## MgZnSnO4 in Imma, neutral Mg-on-Sn antisite, 28-atom cell, from the pure elements
r²SCAN results
remark: doubtful
E_form: 1.25 eV

## BeMgTe3Zn in P3m1, neutral Te monovacancy (next to 3 Be and 1 Zn), 24-atom supercell, referenced to the pure elements
GGA-PBEsol results
E_form: 3.39 eV

## AgHf5Sn3 in P63/mcm, neutral Hf on the Sn site, 36-atom supercell, referenced to the pure elements
r2SCAN-L results
remark: doubtful: it includes the strain energy of another functional's geometry
E_form: 1.51 eV

## AlAsIn3N3 in P3m1, neutral N monovacancy (site 3 of 3), 32-atom supercell, referenced to the pure elements
SevenNet-0 (machine-learned potential) results
E_form: 1.23 eV

## Al3As2BP2 in R3m, neutral B monovacancy, 32-atom supercell, referenced to the pure elements
GAM results
remark: doubtful: it includes the strain energy of another functional's geometry
E_form: 0.40 eV

## Mg2MoPd9 in P4/mmm, neutral Pd monovacancy (site 3 of 4), 48-atom supercell, referenced to the pure elements
HSE06 results
remark: doubtful: it includes the strain energy of another functional's geometry
E_form: 1.60 eV

## ordered Zr1.25Ti0.75N in Pmm2, neutral interstitial H atom, 36-atom supercell, referenced to the pure elements
MACE-MPA-0 (machine-learned potential) results
remark: doubtful: a label or description may not fit the structure that was computed
E_form: -0.58 eV

## C7Hf3Nb3Ti in Cm, neutral C monovacancy (site 2 of 7), 42-atom supercell, referenced to the pure elements
HSE06 results
remark: doubtful: it includes the strain energy of another functional's geometry
E_form: -0.34 eV

## HfO8SrV2 in P-3m1, neutral O monovacancy (1-fold site), 36-atom supercell, referenced to the pure elements
r²SCAN results
E_form: 4.75 eV

## tetragonal germanium monophosphide, neutral Ge monovacancy, 32-site supercell, μ_Ge at the Ge-rich limit
r²SCAN results
remark: doubtful
E_form: 1.19 eV

## Mo2Te6W in P-6m2, neutral Te monovacancy (site 1 of 3), 36-atom supercell, referenced to the pure elements
rev-vdW-DF2 results
E_form: 2.85 eV

## PtS3SeZr in P3m1, neutral Pt monovacancy, 24-atom supercell, referenced to the pure elements
PET-OMat-S+D3(BJ) (machine-learned potential) results
E_form: 3.43 eV

## Ba2CdSb2 in Cmc21, neutral Ba self-interstitial, 30-atom supercell, referenced to the pure elements
GGA-PBEsol results
E_form: 0.84 eV

## Ge4SSeTe2 in R3m, neutral Ge-on-Se antisite, 32-atom cell, from the pure elements
SevenNet-l3i5 (machine-learned potential) results
E_form: 1.19 eV

## MnNaO6Si2 in C2/c, neutral Na monovacancy, 40-atom supercell, referenced to the pure elements
r2SCAN+rVV10 results
E_form: 3.73 eV

## YNi2GeP in I4mm, neutral Y-on-Ni antisite, 25-atom cell, from the pure elements
HSE06 results
remark: doubtful: it includes the strain energy of another functional's geometry
E_form: 2.48 eV

## Sn2S3Te in P3m1, neutral S vacancy (site 4 of 6), 48-atom cell, from the pure elements
r²SCAN results
remark: doubtful: it includes the strain energy of another functional's geometry
E_form: 1.81 eV

## Al4ScTa in F-43m, neutral Sc monovacancy, 24-atom supercell, referenced to the pure elements
LDA results
remark: doubtful: it includes the strain energy of another functional's geometry
E_form: 3.69 eV

## ordered Si0.5Ge0.1Sn0.4 in I-4m2, neutral Si on the Sn site (site 1 of 2), 30-atom supercell, referenced to the pure elements
HSE06 results
remark: doubtful: it includes the strain energy of another functional's geometry
E_form: -0.07 eV

## Mg4Pt2Y in P42/mnm, neutral Mg on the Y site, 28-atom supercell, referenced to the pure elements
GGA-PBEsol results
E_form: 1.16 eV

## ordered Hf0.2Ti0.8Te2 in P-3m1, neutral Te monovacancy (site 5 of 5), 45-atom supercell, referenced to the pure elements
mBEEF results
remark: doubtful: it includes the strain energy of another functional's geometry
E_form: 1.82 eV

## CaN2Zr in R-3m, neutral N monovacancy, 28-atom supercell, referenced to the pure elements
HSE06 results
remark: doubtful: it includes the strain energy of another functional's geometry
E_form: 3.66 eV

## C2N2NbZr3 in R-3m, neutral Zr monovacancy (next to 3 C and 3 N), 32-atom supercell, referenced to the pure elements
vdW-DF2 results
remark: doubtful: it includes the strain energy of another functional's geometry
E_form: 3.17 eV

## AuIn4IrSr2 in Amm2, neutral Au on the Ir site, 32-atom supercell, referenced to the pure elements
vdW-DF-cx results
remark: doubtful: it includes the strain energy of another functional's geometry
E_form: -0.73 eV

## Ca2TiPt3Si4 in P-4m2, neutral Si vacancy (site 1 of 3), 40-atom cell, from the pure elements
HSE06 results
remark: doubtful: it includes the strain energy of another functional's geometry
E_form: 1.34 eV

## Al4Ni in I4/mmm, neutral Ni monovacancy, 45-site supercell, μ_Al at the Al-rich limit
OFR2 results
remark: doubtful: it includes the strain energy of another functional's geometry
E_form: 0.08 eV

## Au6Si in P4/mmm, neutral interstitial N atom, 28-site supercell, μ_Si at the Si-rich limit
TM results
remark: doubtful: it includes the strain energy of another functional's geometry
E_form: 2.05 eV

## ordered LaAs0.8Sb0.2 in Immm, neutral As monovacancy (site 2 of 2), 50-atom supercell, referenced to the pure elements
GGA-PBEsol results
E_form: 2.99 eV

## CMo5N7Nb3 in Pm, neutral Mo monovacancy (site 1 of 5), 32-atom supercell, referenced to the pure elements
optB88-vdW results
remark: doubtful: it includes the strain energy of another functional's geometry
E_form: 3.44 eV

## AlLa2Rh3 in R-3m, neutral La on the Al site, 24-atom supercell, referenced to the pure elements
MS-B86bl results
remark: doubtful: it includes the strain energy of another functional's geometry
E_form: 2.50 eV

## Br2FY, neutral Br monovacancy in a sheet, 36-atom supercell, referenced to the pure elements
r²SCAN results
E_form: 4.47 eV

## AgIn5La in P4/mmm, neutral In monovacancy (11-fold site), 28-atom supercell, referenced to the pure elements
vdW-DF-cx results
remark: doubtful: it includes the strain energy of another functional's geometry
E_form: 1.04 eV